Calculated properties

| compound | symmetry | system | method | result |
|---|---|---|---|---|
| Y2VIr3 | R-3m, rhombohedral | vanadium-site W, 1/4 substitution | r²SCAN+SOC | ΔE_sub 0.64 eV |
| Ga2Al3P5 | I-4m2 | - | r²SCAN+D4 | calculated largest energy gap near the Fermi level 1.887 eV; calculated energy separation between the highest filled and lowest empty states 1.887 eV |